First-principles data

Within r2SCAN+rVV10, the reaction Ge-S + HCl → Ge-Cl + H-S of one molecule with one Ge-S bond in non-crystalline GeS$_{2}$ (product state for one 2.34 Å Ge–S bond chosen for a low-energy transition state, attacked Ge bonded to 2 S, leaving S bonded to 2 Ge with a bond angle of 83°) (remark: a learned potential made the glass) is found to have a distance from the attacked Ge to the leaving S of 2.89 Å, a distance from the attacked Ge to the molecule's Cl of 2.22 Å, a distance from the molecule's Cl to the transferred H of 3.38 Å and a distance from the leaving S to the transferred H of 1.36 Å.